compound & case & method & remark & Co 2p3/2 binding energy (referenced to the Fermi level, calibrated to one measured line) [eV] \\
\hline
bare Co(0001) surface & surface Co atom (bonded to 9 Co, and to C and O of the adsorbate; 0.1 Å above the adsorbate-free surface's top heavy atom) beside intact adsorbed butanal, θ = 1.19 nm⁻² & PBEsol ΔSCF on r2SCAN+rVV10 geometries & its lab check passed, but had no case like this; its calibration, in a metal, may not carry over; about the mean of a spin-split line & 778.33 \\